Computed values

1. NaTi2CSb [P4/mmm]: DFT-PBE density of states within about 0.2 eV of the Fermi level 0.816 states/eV per atom
2. ordered W0.5Mo0.5Te2 [P-6m2], under biaxial strain of -2.25% in the (0001) plane: rev-vdW-DF2 (remark: doubtful) energy relative to the unstrained cell 13.05 meV/atom